First-principles data

GeSi9 (Cm), neutral Cu interstitial defect (Cu_i), 30-atom simulation cell, Si-rich chemical potentials; PBEsol; defect formation energy: 1.32 eV
SnSb (I-4m2), (100) slab, 8.9 Å thick; MACE-MPA-0 (machine-learned potential); E_surf: 0.31 J m⁻²